Computed values

Q: What does RPBE give for Zn on Ni's site in Ni (space group Fm-3m) (remark: this method missed its lab check)?
A: The change in defect formation energy at -1.5% volumetric strain under hydrostatic deformation is 37 meV, the change in defect formation energy at +1.5% volumetric strain under hydrostatic deformation is -37 meV, the change in defect formation energy at -2% biaxial strain in the (111) plane is 72 meV, the change in defect formation energy at +2% biaxial strain in the (111) plane is -69 meV, the strain-induced shift in formation energy, uniaxial stress along [100], ε = -1% is 7 meV and the strain-induced shift in formation energy, uniaxial stress along [100], ε = +1% is -7 meV.

Task: estimate the DFT-LDA result for a 4-layer stack of BN in Ab Bc Ca Ab stacking (sites lettered from the bottom, anions in capitals, in an applied vertical field D/ε0, positive upward, atoms held fixed) (remark: not checked against measurements).
Answer: clamped-ion out-of-plane polarizability per unit area over ε_0 (derivative of the potential step with respect to the field) 8.33 Å

Task: estimate the B2GP-PLYP-D3(BJ)//ωB97X-D3(BJ) result for the gas-phase dissociative ionization e⁻ + ReO2Me → Re(O)Me + O⁺ + 2 e⁻ (remark: not checked against measurements).
Answer: thermodynamic threshold energy at 0 K 20.71 eV

Task: estimate the r2SCAN meta-GGA result for a Zn atom (bonded to 5 O; 3.87 Å from the defect) at an O vacancy (charge +2; the missing O was bonded to 2 In, 1 Ga and 1 Zn; nearest metals Zn at 2.5 Å, In at 2.5 Å, Ga at 2.7 Å, In at 2.8 Å and Zn at 3.1 Å) in amorphous InGaZnO4 (remark: such values missed their lab check; a learned potential made the glass).
Answer: zinc-67 quadrupolar coupling C_Q 38.8 MHz and electric field gradient asymmetry parameter 0.70

Q: What does PBE0-D3(BJ)/SMD//B3LYP-D4 give for H2SO4-facilitated water attack on cluster-modeled SiO2 (Si(OSiH3)2(OH)-OSiH3) with Si-O bond rupture in an aqueous medium (3 further explicit waters, etchant at 1 mol/L, its parts already together, associative path) (remark: this method missed its lab check)?
A: The Gibbs free energy barrier at 25 °C (largest rise from the reactants or any preceding minimum) is 77.6 kJ mol⁻¹ and the log10 of the Eyring rate constant per bond (s⁻¹) at 25 °C and 1 M preassociated etchant is -0.8.

Task: estimate the DFT (PBEsol) result for diffusion of the Co self-interstitial along the coincidence interface of Si-terminated CoSi2(111) with Ta-terminated WC-type TaN(0001) (matched at 7:12 surface cells, rotated by 10.9°, TaN strained by -2.2% and -2.2%) (remark: the same calculation in r2SCAN missed its lab check; an idealized interface; may depend on the cell's width).
Answer: migration activation energy Ea,m parallel to [-101] 2.33 eV, migration activation energy Ea,m parallel to [1-21] 2.33 eV, lowest-direction migration energy relative to bulk -0.26 eV and migration barrier in the easiest direction minus the bulk's, plus the segregation energy -0.29 eV

Task: estimate the HSE06 hybrid DFT result for an As substitutional on N (As(N)) in monoclinic ordered In0.125Al0.875N (space group #8) (an ordered alloy, on the 2a site with 4 Al neighbours at a mean 1.94 Å, with the pure elements as reservoirs) (remark: not checked against measurements).
Answer: formation energy (EF = Eg/2) 3.74 eV, equilibrium charge state for a mid-gap Fermi level 0.00 e, formation energy (charge +2, Fermi level at VBM) 2.10 eV, formation energy (charge +1, Fermi level at VBM) 2.65 eV and formation energy (charge 0, Fermi level at VBM) 3.74 eV

Task: estimate the LAK ΔSCF on r2SCAN geometries result for an O atom (neighbours Zn at 1.92 Å (which has 3 O), Zn at 1.95 Å (4 O), Zn at 2.01 Å (4 O), Zn at 2.20 Å (4 O)) in amorphous Ga-Zn oxide (Ga:Zn = 1:5) (defect-free, quenched sample 2) (remark: not checked against measurements; a learned potential made the glass).
Answer: ΔEB(O 1s) with respect to the pristine-film O average 0.30 eV

Task: estimate the HSE06 hybrid DFT result for interstitial Pd (Pd(i)) in MgO (remark: a lower state may be missing; a charge may not be stable; this method missed its lab check).
Answer: highest stable charge state 3 e

Q: What does optB88-vdW//r2SCAN+rVV10 give for the reaction [C4H12NSi]* + Ru(tmm)(CO)3 → [C4H12NSi]Ru(tmm)(CO)2* + CO (Ru(tmm)(CO)3 = tricarbonyl(trimethylenemethane)ruthenium) at a full inhibitor layer of bis(dimethylamino)dimethylsilane (bound by SiMe2(NMe2)2 + H* → SiC4H12N* + C2H7N; 2.0 per nm²) on amorphous TiO2 with 4.1×10¹⁴ OH/cm² (1.46 nm² cell) (remark: not checked against measurements; an unconfirmed saddle; one patch of a glass that a learned potential made)?
A: The saddle-point energy relative to the isolated reactants is 1.08 eV and the activation barrier relative to the adsorbed state is 1.87 eV.

Task: estimate the PBEsol on HSE06 geometries result for a Mg substitutional on Ga (Mg(Ga)) in beta-Ga2O3 (space group #12) (charge +1, spin 1, on the Ga site with 6 O at a mean 2.00 Å, about C1 symmetry, nucleus: O with 2 Ga at 1.90 Å and 1 Mg at 2.07 Å, 3.0 Å from the atom with the most spin).
Answer: isotropic hyperfine interaction with the oxygen-17 nucleus -18.6 MHz, A_dip(¹⁷O) (A∥ = A_iso + 2A_dip) -33.9 MHz, ¹⁷O CQ -3.49 MHz and site spin magnetisation (Voronoi-cell integration) 0.445 electrons

Q: What does PBEsol (partly with r2SCAN force constants) + T-matrix and Boltzmann transport give for Al on Si's site in β-Si3N4 (space group P63/m) (charge -1, no free-carrier scattering, 1e20 defects/cm³) (remark: the same calculation in r2SCAN missed its lab check on dopants that give free carriers; the defect's scattering is probably a little low; this method makes the pure crystal's conductivity far too high)?
A: The ⟨τph-def⁻¹⟩ at 2 THz (IFC perturbation only) is 0.16 ns⁻¹, the ⟨τph-def⁻¹⟩ at 3 THz (IFC perturbation only) is 1.6 ns⁻¹, the ⟨τph-def⁻¹⟩ at 4 THz (IFC perturbation only) is 2.5 ns⁻¹, the ⟨τph-def⁻¹⟩ at 6 THz (IFC perturbation only) is 20 ns⁻¹, the ⟨τph-def⁻¹⟩ at 8 THz (IFC perturbation only) is 50 ns⁻¹ and the ⟨τph-def⁻¹⟩ at 12 THz (IFC perturbation only) is 45 ns⁻¹.

Task: estimate the RPBE on rescaled r2SCAN geometries result for a suspended (111)-oriented film, 0.5 nm in thickness, of orthorhombic TiSi2 (space group #70) (with a the shortest axis and c the longest, 8 atomic layers, both faces Si-terminated and cut 0.28 Å above the next Si layer, 300 K, current along [10-1]) (remark: not checked against measurements; partly reconstructed from the ideal cut).
Answer: width-normalized ballistic conductance 3.26 G₀/nm, ballistic conductance per unit cross-sectional area 0.505 ×10¹⁵ S/m², bulk-normalized ballistic conductance per area 0.877 and electrical conductivity normalized to the bulk value for the same constant relaxation time 0.558

Q: What does LAK give for Si on Hf's site in a stack of amorphous HfO2 between W(110) electrodes with 6.2 more O per nm² (3.2 Å from the electrode's outer plane at interface 1, in the amorphous HfO2, at a site bonded to 7 O, 8.8×10¹³ per cm²) (remark: one site in one model; includes a wider rearrangement of the stack; not checked against measurements)?
A: The defect formation energy at the electrode's Fermi energy, with chemical potentials taken from Si and hcp Hf is 3.26 eV.

Q: What does DD-RSH-CAM give for Zr on Ge's site in Ge4Se3S (space group P-1) (an ordered alloy, on the 2i site with 1 S + 2 Se neighbours at a mean 2.53 Å) (remark: a lower state may be missing; a further charge may be stable)?
A: The highest stable charge state is 2 e and the lowest stable defect charge state is 0.00 e.

Q: What does harmonic transition-state theory on RPBE//rev-vdW-DF2 give for the surface reaction CHCHCHCHCHCH* → CHCHCHCHCHC* + H* on the Al-terminated γ-TiAl(110) surface?
A: The log10 of the rate constant of the forward reaction in s⁻¹ at 200 °C is 7.7, the log10 of the rate constant of the forward reaction in s⁻¹ at 300 °C is 8.6, the log10 of the rate constant of the forward reaction in s⁻¹ at 400 °C is 9.3 and the log10 kb (s⁻¹ per site, unit coverages) at 300 °C is 3.2.

Task: estimate the RPBE ΔSCF on r2SCAN+rVV10 geometries result for a Hf atom (in C11H13Hf; bonded to H and 11 C, and to 3 Mo of the surface) of reacted HfCp2Me2 (split into C11H13Hf (on Mo) and CH3 (on Mo)) on bare Mo(110) (coverage 0.89 per nm²) (remark: not checked against measurements; other products may be lower; less sure for a transition metal in a compound).
Answer: core-level Hf 4f7/2 binding-energy shift (relative to Hf bonded to 12 C in gaseous HfCp2Me2, after adding the adsorbate-free surface's work function) -1.01 eV

Task: estimate the r2SCAN+rVV10 result for Al impurity replacing Hf at the 180° DW on (110) in the polar o-phase (Pca2_1) of Hf0.5Zr0.5O2 (with the tetragonal pattern reversed and the polar layers in register, cations ordered in planes that alternate along c, charge -1, defect at (0, 0, 0) of the non-polar parent's cell, one defect per 74 Å² of wall, wall moving with oxygen crossing the cation plane) (remark: not checked against measurements; depends on the cell's width; uncorrected for its images' field, which can attract the wall).
Answer: energy barrier for the domain wall to step through the defect in the easier direction 0.237 eV, ΔE‡ of the domain-wall step through the defect, harder direction 0.405 eV, overall migration barrier of the domain wall past the defect in the easier direction 0.403 eV and overall energy barrier for the domain wall to pass the defect, harder direction 0.405 eV

Q: What does PBEsol + Boltzmann transport give for CsCl-type NiAl(110) with one adsorbed Ni atom per cell (93 Å² surface cell) (remark: the same calculation in r2SCAN missed its lab check on pure metals)?
A: The degree of diffuse electron scattering, 1 - p (0 when purely specular) is 0.353, the resistivity increase due to surface scattering times film thickness, per surface, for thick films, averaged over the direction of current flow is 4.86 μΩ cm nm, the surface-scattering contribution to the resistivity–thickness product per surface, thick-film limit, current along [001] is 4.08 μΩ cm nm, the surface-scattering contribution to the resistivity–thickness product per surface, thick-film limit, current along [1-10] is 5.63 μΩ cm nm, the diffuse-scattering cross-section of a single defect is 14.9 Å² and the defect-induced increase in the resistivity-thickness product, scaled to a defect density of 1 nm⁻² is 2.05 μΩ cm nm.

Task: estimate the ωB97M-V/SMD//B3LYP-D4 result for Si-O bond breaking by F⁻(aq) in SiO2 modeled as a Si(OH)F2-OSiH3 cluster (6 further explicit waters, etchant at 1 mol/L, associative path) (remark: this method missed its lab check).
Answer: ΔE_elec of the reactant complex vs. separated reactants -47.7 kJ mol⁻¹, TS1 electronic energy relative to the free reactants (Si-F bond forms) -50.7 kJ mol⁻¹, relative electronic energy of the first intermediate (adduct, separated reactants = 0) -87.0 kJ mol⁻¹, electronic energy of the second transition state (formation of the Si–O bond) with respect to the isolated reactants -55.3 kJ mol⁻¹, relative electronic energy of the second intermediate (adduct, separated reactants set to zero) -77.0 kJ mol⁻¹ and relative electronic energy of TS3 (H transfer, separated reactants set to zero) -43.7 kJ mol⁻¹

Task: estimate the DFT (PBEsol) result for symmetric [1-100] tilt GB on the (33-64) plane in hcp Ru (remark: the same calculation in r2SCAN missed its lab check; a lower structure may exist; may depend on the cell's size).
Answer: excess energy of the grain boundary per unit area 2.243 J m⁻²

Q: What does scalar-relativistic r2SCAN give for the lithium–indium neutral-atom pair in isolation (lowest electronic state found)?
A: The energy spacing of the two most stable electronic configurations identified at an interatomic distance of 2 Å is 0.13 eV, the energy spacing of the two most stable electronic configurations identified at an interatomic distance of 2.2 Å is 0.43 eV and the energy spacing of the two most stable electronic configurations identified at an interatomic distance of 2.4 Å is 0.36 eV.

Q: What does transition-state theory on rev-vdW-DF2//r2SCAN+rVV10 (no better than guessing on published processes) give for the initial uptake of tricarbonyl(trimethylenemethane)ruthenium after the inhibitor 3-hexyne (100 Pa; a layer with a one-molecule gap in each cell wherever it stays) on natively oxidised molybdenum (modelled by amorphous MoO3 with 4.1 OH per square nanometre) against amorphous SiO2 with 4.1 OH per square nanometre (precursor at 10 Pa) (remark: this method missed its lab check on sticking probabilities; first steps on ideal surfaces, not a film's selectivity; one patch of a glass that a learned potential made; the limits are for a further step that takes 1 s or no time; the reference surface relaxed to a lower form; the slab has a lower form; this approach missed its lab check on selectivity; uptake on oxidised Mo is rough)?
A: The lower-bound estimate of the decadic logarithm of the uptake-rate ratio of oxidised Mo to SiO2 at 250 °C is -0.1, the lower-bound estimate of the decadic logarithm of the uptake-rate ratio of oxidised Mo to SiO2 at 350 °C is -2.0, the log10(rox-Mo/r_SiO2) upper bound (250 °C) is 4.0 and the log10(rox-Mo/r_SiO2) upper bound (350 °C) is 5.6.

Q: What does HISS give for interstitial H in alpha-quartz SiO2 (space group P3221) (net spin 0 μB at charge +1 and 1 μB at charge 0) (remark: one charge is never the lowest (negative U); one vibration describes it poorly; such barriers missed their lab check, and real ones can be far lower)?
A: The height of the crossing point above the initial-state minimum in the configuration coordinate diagram, hole capture at q = 0 is 0.14 eV.

Task: estimate the PBEsol ΔSCF on r2SCAN+rVV10 geometries result for a surface Al atom (bonded to 3 O, and to Cl of the adsorbate; 0.2 Å above the adsorbate-free surface's top heavy atom; one of 2 alike) beside intact adsorbed Si2Cl6 on bare alpha-Al2O3 (0001) (coverage 0.73 per nm²) (remark: its lab check passed, but had no case like this; at best metastable, as a reacted form is lower).
Answer: aluminum 2p3/2 core-electron binding energy shift (ΔCEBE) from the same level in the substrate 0.21 eV

Q: What does ωB97M-V//ωB97X-D3(BJ) give for the gas-phase ion-pair formation e⁻ + FeCpCl(CO)2 → FeCl(CO)2⁺ + Cp⁻ + e⁻ (remark: not checked against measurements)?
A: The thermodynamic threshold energy at 0 K is 8.54 eV.

Task: estimate the r2SCAN+rVV10 result for a free-standing (001) film of 6 cation layers cut from tetragonal (P42/nmc) HfO2 (indexed on a 3.6 × 3.6 × 5.2 Å cell, with 2 × (O added as a peroxide) on each face per 25 Å² cell) (remark: not checked against measurements; it may have no barrier to the lower form; only metastable).
Answer: mean bond length of peroxide O bound to 2 cations (at the face with the higher vacuum level) 2.12 Å and mean Bader charge of peroxide O bound to 2 cations (at the face with the higher vacuum level) -0.70 e

Task: estimate the r2SCAN + T-matrix and Boltzmann transport result for an Ir substitutional on Ga (Ir(Ga)) in GaN (charge +2, no free-carrier scattering, 1e20 defects/cm³, averaged over directions) (remark: this method missed its lab check on dopants that give free carriers; the defect's scattering is probably a little low).
Answer: drop in κ_lat at T = 300 K 65 % and additional thermal resistivity at 300 K 7.6 m K/kW

Task: estimate the r2SCAN + defect scattering theory result for Nb on Sc's site in Al3Sc (space group Pm-3m) (remark: not checked against measurements).
Answer: residual resistivity per atomic percent in the dilute limit 6.67 μΩ cm per at.%

Task: estimate the r2SCAN meta-GGA result for interstitial F at the coincidence interface of NiAl(110) with Si-terminated 3C-SiC(111) (one solute atom per 1.16 nm², matched at 10:14 surface cells, rotated by 10.9°, SiC strained by 1.4% and -0.6%) (remark: this method missed its lab check; an idealized interface, with no sites tried inside the SiC; includes a transfer of charge that parted faces wouldn't have).
Answer: Δ(2γ_int) per solute atom in the Rice-Wang model, solute on the SiC fracture surface (negative = embrittling) -2.89 eV and change in work of separation per unit area, solute on the SiC fracture surface -0.40 J m⁻²

Task: estimate the HSE06 on r2SCAN geometries result for an extra Cu atom in amorphous MgSiO3 (charge +1, mean over cells) (remark: not checked against measurements; a learned potential made the glass).
Answer: migration barrier over 10 Å from the lowest-energy site 1.84 eV

Task: estimate the r2SCAN-D4//PBE0-D3(BJ) result for the gas-phase reaction ZnCl(NEtMe) → ZnCl(NHMe) + C2H4 (remark: not checked against measurements).
Answer: one-step activation enthalpy at 298 K 252.2 kJ mol⁻¹